r2SCAN+U shifted to the HSE06 gap gives Co2P2O7 [P21/c] a refractive index at 589 nm for light polarized at 5° to a of 1.73, a refractive index (589 nm, nearly ⊥ ab plane) of 1.74 and a n (E ∥ b, λ = 589 nm) of 1.76.
r2SCAN shifted to the HSE06 gap predicts that AuSm3O6 [P-1] has a refractive index at 589 nm for light polarized at 39° to a of 2.00, a principal index of refraction at λ = 589 nm with vibration direction 29° from c of 2.21 and an index of refraction at 589 nm along a principal axis tilted 17° from b of 2.30.
r2SCAN shifted to the HSE06 gap gives RhLa2CaO6 [P21/c] a principal index of refraction at λ = 589 nm with vibration direction 21° from c of 1.64, a n (E ∥ b, λ = 589 nm) of 2.06 and a refractive index at 589 nm for light polarized at 55° to a of 2.21.
r2SCAN shifted to the HSE06 gap + spin-orbit coupling gives TlClO4 [Pnma] a refractive index at 589 nm for light polarized along a of 1.77, a n (E ∥ b, λ = 589 nm) of 1.76 and a nc(589 nm) of 1.77. Measurements on it find a refractive index of 1.6427 (at 589 nm, least principal value) and a refractive index of 1.6445 (at 589 nm, middle principal value).
r2SCAN shifted to the HSE06 gap gives Tm2HoNa3S6 [C2/m] a refractive index at 589 nm normal to the ab plane of 2.21, a refractive index at 589 nm for light polarized along a of 2.35 and a n (E ∥ b, λ = 589 nm) of 2.35.
r2SCAN shifted to the HSE06 gap predicts that ZnLiNa3TeO6 [C2] has a refractive index at 589 nm normal to the ab plane of 1.74, a n (E ∥ b, λ = 589 nm) of 1.79 and a refractive index at 589 nm for light polarized along a of 1.79.
r2SCAN shifted to the HSE06 gap + spin-orbit coupling predicts that PdNiSc2Sb2 [Pm] has a principal index of refraction at λ = 589 nm with vibration direction 28° from c of 4.60, a refractive index at 589 nm for light polarized at 18° to a of 4.64 and a n (E ∥ b, λ = 589 nm) of 4.65.
r2SCAN+rVV10 shifted to the HSE06 gap gives C11H20N2O2 [Pc] a n(589 nm) for E ⊥ bc of 1.52, a n (E ∥ b, λ = 589 nm) of 1.60 and a nc(589 nm) of 1.63.